Computed values

Calculations on gaseous Mg(OH)(OiPr) (name: hydroxo(isopropoxo)magnesium) with binary-encounter-Bethe (BEB) theory on Hartree-Fock orbitals with an ωB97M-V threshold (remark: this method missed its lab check) yield a maximum total electron ionization cross section σ_max of 14.3 Å².